First-principles data

Within HSE06, monoclinic In5GaN6 in Cm is found to have a theoretical widest gap in the density of states around E_F of 0.955 eV and a theoretical energy gap between occupied and unoccupied states of 0.955 eV.